When the reaction O-InCl2* + Sb(SiMe3)3 → O-InCl(Sb(SiMe3)2)* + SiMe3Cl (ligand swap with a co-reactant; following O-H* + InCl3 → O-InCl2* + HCl; the grafted In is bonded to one O and one OH of the surface) on SiO2(101) surface (α-cristobalite) bearing 4.9 OH/nm² as single silanols (1.63 nm² slab cell) is calculated with r2SCAN+rVV10 (remark: not checked against measurements), the activation energy with respect to the adsorbed reactant is 1.12 eV, the TS energy vs. separated reactants is -0.47 eV and the activation energy of the reverse reaction starting from the adsorbed products is 1.42 eV.